First-principles data

Within optB88-vdW//rev-vdW-DF2, the reaction Mo(C6H6)* + O* → Mo(cyclo[CCHCHCHCHCH])* + OH* on Mo(321) (remark: this method puts whole depositions too far uphill) is found to have a reaction energy for separately adsorbed reactants and products of 0.40 eV.

An O monovacancy neighboring H at an interstitial site (V_O–H_i) in monoclinic gallium sesquioxide (3-fold Ga-coordinated O site, mean distance 1.91 Å, total magnetic moment 1 μB for q = +2 and 0 μB for q = +1, metastable configuration for q = +1) was studied in hybrid DFT (HSE06) (remark: one charge is never the lowest (negative U); the pair isn't bound at some charges), where its generalised configuration coordinate offset ΔQ between the +2 and +1 charge states equals 3.71 amu^½ Å and its largest single-atom relaxation between charge states +2 and +1 equals 0.32 Å.

Within HSE06 on r²SCAN geometries, an O atom (bonded to 1 In and 2 Ga; 3.52 Å from the defect) at interstitial H (charge +1; as a hydroxyl; nearest metals Zn at 2.5 Å, Zn at 2.5 Å, Zn at 2.5 Å, Ga at 3.2 Å and Ga at 3.2 Å) in amorphous phase of In-Ga-Zn-O with 1:2:1 cation stoichiometry (remark: such values missed their lab check; a learned potential made the glass) is found to have a ¹⁷O quadrupolar coupling constant C_Q of 5.99 MHz.

CH2CH* → CH2C* + H* on the Al-terminated RuAl(100) surface was studied in harmonic transition-state theory on rev-vdW-DF2 (remark: this method missed its lab check on barriers), where its log10(k_1/s⁻¹), forward step, T = 200 °C equals 2.7, its log10(k_1/s⁻¹), forward step, T = 300 °C equals 4.3, its log10(k_1/s⁻¹), forward step, T = 400 °C equals 5.4 and its log10 of the reverse rate constant in s⁻¹ at 300 °C, per site at unit coverages equals 10.5.

Within ωB97X-D3(BJ), gaseous Co(CO)⁺ (triplet, cation of: carbonylcobalt) is found to have a harmonic vibrational frequency of mode 1 of 4 (ascending order) of 305 cm^-1, a harmonic vibrational frequency of mode 2 of 4 (ascending order) of 307 cm^-1, a harmonic vibrational frequency of mode 3 of 4 (ascending order) of 367 cm^-1 and a harmonic vibrational frequency of mode 4 of 4 (ascending order) of 2313 cm^-1.

substitutional hydrogen on an oxygen site, H_O, in amorphous indium gallium zinc oxide (In:Ga:Zn = 4:1:1) was studied in hybrid DFT (HSE06) (remark: a learned potential made the glass; not checked against measurements), where its site-to-site variation (standard deviation) of the reaction energy per H, vacancy (q = 0) filled from H2 gas to give the filled vacancy (q = +1), Fermi level at CBM equals 0.21 eV and its site-to-site variation (standard deviation) of the reaction energy per H, vacancy (q = +2) filled from H2 gas to give the filled vacancy (q = +1), Fermi level at CBM equals 0.47 eV.

Within transition-state theory on HSE06-D3(BJ)//r²SCAN+rVV10, methoxo(methyl)bis(methylcyclopentadienyl)hafnium adsorbed on a full inhibitor layer of acetic acid (bound by AcOH + NH2* → C2H3O2* + NH3; 4.3 per nm²), less one molecule per cell, on a-Si3N4 surface bearing 4.3 NH2 groups and 4.3 NH groups per nm² (1.16 nm² supercell, gas pressure 10 Pa) (remark: not checked against measurements; one patch of a glass that a learned potential made; the slab has a lower form; with estimated vibrations) is found to have a log10 θ_eq of the intact molecule at 250 °C, neglecting reactions of -5.1.

Within DFT (r2SCAN), C migration by the interstitial mechanism in α-quartz GeO2 (space group P3121) (path: the lowest for long-range travel along one line, charge 0) (remark: a rival form or path lies close; not checked against measurements) is found to have a minimum eigenvalue of ΔP_ij = P_ij(saddle) − ⟨P_ij(ground state)⟩, averaged over orientations, P being the elastic dipole tensor (positive for expansion) of -12.9 eV, an intermediate principal value of the saddle-point elastic dipole tensor relative to the orientation-averaged ground state (positive = expansive) of 4.7 eV and a maximum eigenvalue of the elastic dipole difference P_saddle − ⟨P_gs⟩, with ⟨ ⟩ the average over orientations (positive = expansive) of 6.7 eV.

S on O's site next to interstitial F in alpha-quartz SiO2 (space group P3221) (charge +1, atom: Si with 3 O at 1.58 to 1.59 Å and 1 S at 2.23 Å, 2.2 Å from the defect) was studied in PBEsol ΔSCF on r²SCAN geometries (remark: such values missed their lab check; the frozen core may make Si's shifts 10 to 20% too large), where its Si 2p core-electron binding energy shift (ΔCEBE) relative to the pristine lattice equals 1.18 eV.

Within r²SCAN+rVV10, the reaction O-H* + MoO2Br2 → O-MoO2Br* + HBr at a full inhibitor layer of (dimethylamino)trimethylsilane (bound by SiMe3(NMe2) + H* → SiC3H9* + C2H7N; 2.7 per nm²), less one molecule per cell, on amorphous Al2O3 surface with an OH density of 7.2 nm⁻² (cell footprint 1.11 nm²) (remark: one patch of a glass that a learned potential made; the slab has a lower form) is found to have a H–Br distance between the reacting atoms in the transition state of 1.68 Å, a Mo–O distance between the reacting atoms in the transition state of 1.89 Å, an O–H distance between the reacting atoms in the transition state of 1.23 Å and a Mo–Br distance between the reacting atoms in the transition state of 3.50 Å.

Ti substituting for In neighboring an In monovacancy (TiIn–VIn) in bixbyite diindium trioxide (space group Ia-3) (lowest-energy structure taken separately for each charge) was studied in DD-r²SCAN (remark: not checked against measurements), where its lowest principal value of the elastic dipole tensor for q = -2, E_F = E_VBM (positive = expansive) equals -5.8 eV, its second-largest principal value of the elastic dipole tensor P_ij at q = -2 with the Fermi level at the valence band edge (positive sign for expansion) equals -1.5 eV and its maximum eigenvalue of the elastic dipole tensor P_ij for q = -2 and E_F = E_VBM (positive = expansive) equals 2.5 eV.

The reaction P-O + NH3 → P-NH2 + H-O of one molecule with one P-O bond in P-doped silica glass (PSG, atomic P/Si = 1/8, Si32P4O74 supercell) (minimum over the sampled bonds of this type) was studied in r²SCAN+rVV10 (remark: barely checked against measurements; the glass is a bond-switching model; probably about 0.2 eV too low, to judge by coupled cluster on molecules; a higher saddle may lie on the way), where its transition state energy E_TS (referenced to the free gas and pristine glass) equals 1.00 eV.

An O atom (bonded to 1 In and 2 Zn at 1.91 to 2.07 Å) in InGaZnO4 (amorphous, quench rate = 270 K/ps) (quenched sample no. 4, free of defects) was studied in r²SCAN with semicore states (remark: such values missed their lab check; a learned potential made the glass), where its ¹⁷O quadrupolar coupling constant C_Q equals 4.59 MHz.

Within one-shot HSE06 on r²SCAN+rVV10 orbitals and geometries, a free-standing (110) film of 8 cation layers cut from polar orthorhombic (Pca21) ZrO2 (polar axis c, with 5 H2O taken up on each face per 37 Å² cell) (remark: not checked against measurements) is found to have an energy measured from the monoclinic (P21/c) bulk and a reservoir of free H2O at 0 K of -136.4 meV per cation and a parent bulk phase energy with the monoclinic (P21/c) bulk set to zero of 62.4 meV per cation.

Within HSE06 on r²SCAN geometries, heavily doped InGaZnO4 (R3m) in which 3.1×10²¹ lanthanum atoms per cm³ replace 25% of the zinc atoms (Ga/Zn layer-ordered crystal, periodic neutral dopants, pristine r2SCAN cell, no SOC) (remark: not checked against measurements) is found to have a Fermi velocity relative to that of the undoped band, corrected for supercell zone folding of 1.02, a fraction of spectral weight remaining in the unfolded band at the Fermi surface (FS) of 85 %, a La-projected weight of the band at E_F of 3.7 % and a pre-doping band weight on the replaced atom at E_F of 2.0 %.

Within hybrid DFT (HSE06), interstitial H in the Si4O5N2/Si(001) interface region (0.9 Å on the Si side of interface 1, coordinated by 1 N at charge +1 and by 1 Si at charge -1) (remark: one site in one model; a metastable level; a lower state of another sort isn't counted; this method missed its lab check; includes rebonding) is found to have an energy level above the valence band of silicon for a vertical change of charge state from 0 to -1 of 0.77 eV, an E_rel (q: 0 → -1, after the vertical transition) of 0.42 eV and a mass-weighted structural difference between the equilibrium geometries in charge states 0 and -1 of 7.6 amu^½ Å.